We ran r2SCAN meta-GGA on Mg2C3 in Pnnm (+2% biaxial strain in the (001) plane, other dimensions held) and found that its effective mass of electrons is 0.47 m_e.
We ran HSE06 hybrid DFT on SeTeZn<sub>2</sub> in P-4m2 and found that its effective mass of electrons is 0.12 m_e.
When O<sub>4</sub>S<sub>3</sub>Y<sub>4</sub> in Amm2 (at 1.5 GPa) is calculated with DFT (PBEsol), the effective mass of electrons is 0.33 m_e.
When C<sub>7</sub>H<sub>6</sub>FN<sub>3</sub>O<sub>4</sub>S<sub>2</sub> in P1 ((001) biaxial strain, ε = -1.2%) is calculated with optB88-vdW (remark: doubtful), the effective mass of electrons is 6.78 m_e.
We ran r2SCAN+D3(BJ) on Ca3La3As2PS3 in Cm (remark: doubtful) and found that its effective mass of electrons is 0.35 m_e.
We ran DFT (PBEsol) on BaO<sub>2</sub>Zn in P3<sub>1</sub>21 (+1% uniaxial deformation along [0001]) and found that its effective mass of electrons is 0.37 m_e.
When Al<sub>2</sub>Cd<sub>2</sub>S<sub>2</sub>Se<sub>3</sub> in P-3m1 is calculated with r2SCAN+D3(BJ), the effective mass of electrons is 0.32 m_e.
When O in C2/m is calculated with PBEsol+D3(BJ) (remark: doubtful), the effective mass of electrons is 1.47 m_e.
We ran r2SCAN+D4 on CH<sub>4</sub>N<sub>2</sub>S in P2<sub>1</sub>/c (at 2 GPa) and found that its effective mass of electrons is 0.90 m_e.
When CdB2O4 in I4/m (-3.6% uniaxial strain along [001]) is calculated with r2SCAN meta-GGA, the effective mass of electrons is 0.59 m_e.
When C<sub>10</sub>H<sub>14</sub>O<sub>4</sub>Pt in P-1 (at 3 GPa) is calculated with HSE06 hybrid DFT, the effective mass of electrons is 1.71 m_e.
When BiGa2AlN4 in Ama2 is calculated with r2SCAN meta-GGA, the effective mass of electrons is 0.49 m_e.
We ran r2SCAN meta-GGA on monoclinic AgCNS and found that its effective mass of electrons is 0.69 m_e.
We ran DFT-LDA on InLiO2 in P63/mmc (on the lattice of YLiO2) and found that its effective mass of electrons is 0.30 m_e.
When SiSn in F-43m is calculated with rMS-RPBEl, the effective mass of electrons is 0.14 m_e.
We ran TASK on GeHf<sub>2</sub>O<sub>8</sub>Zr in C2/m and found that its effective mass of electrons is 0.68 m_e.
When C<sub>5</sub>H<sub>5</sub>N<sub>3</sub>S in P-1 is calculated with MS1, the effective mass of electrons is 2.32 m_e.
We ran DFT (PBEsol) on AlAs<sub>2</sub>In<sub>4</sub>P<sub>3</sub> in Imm2 and found that its effective mass of electrons is 0.05 m_e.
We ran r2SCAN meta-GGA on GeHfO<sub>6</sub>Zn<sub>2</sub> in R3 and found that its effective mass of electrons is 0.34 m_e.
We ran r2SCAN meta-GGA on CuLuTe<sub>2</sub> in R-3m and found that its effective mass of electrons is 0.27 m_e.
We ran MGGAC on RbKCu$_{2}$C$_{4}$ in P$\bar{4}$m2 (at p = 4 GPa) and found that its effective mass of electrons is 0.33 m_e.
When C<sub>6</sub>H<sub>4</sub>F<sub>4</sub>Br<sub>2</sub>N<sub>2</sub> in P-1 is calculated with r2SCAN+D3(BJ)-ATM (remark: doubtful), the effective mass of electrons is 5.72 m_e.
We ran r2SCAN+D3(BJ) on Al1 Cl6 La1 in C2 (remark: doubtful) and found that its effective mass of electrons is 5.55 m_e.
When Cd2GeTe4 in I-42m is calculated with HSE06 hybrid DFT (remark: doubtful), the effective mass of electrons is 0.19 m_e.